Computed values

compound, symmetry, method, calculated band gap [eV]
CoLaN3, "C2/m, monoclinic", HSE06, 1.34